First-principles data

hexagonal Al3Zr4 (space group No. 191), vacancy on the Al sublattice (V_Al) / RPBE (remark: the same calculation in r2SCAN missed its lab check on diffusion in compounds) / defect formation energy (effective), E_f^eff, for the on-stoichiometry crystal at 300 °C: 1.91 eV
cubic AlRu (space group No. 221), vacancy on the Ru sublattice (V_Ru) / GGA-PBEsol (remark: the same calculation in r2SCAN missed its lab check on diffusion in compounds; uses lower magnetic states in which it wasn't relaxed) / defect formation energy (effective), E_f^eff, for the on-stoichiometry crystal at 300 °C: 1.58 eV
tetragonal W5Si3 (space group No. 140), native Si interstitial (Si_i) / RPBE (remark: not checked against measurements) / defect formation energy (effective), E_f^eff, for the on-stoichiometry crystal at 300 °C: 5.08 eV
Si_ad on Si/Ti-terminated Ti5Si3(10-11) (Mn5Si3 type), bulk-terminated, minimum-surface-energy termination / GGA-PBEsol (remark: not checked against measurements; uses lower magnetic states in which it wasn't relaxed) / effective formation energy with chemical potentials set by the stoichiometric bulk crystal at 300 °C: 0.76 eV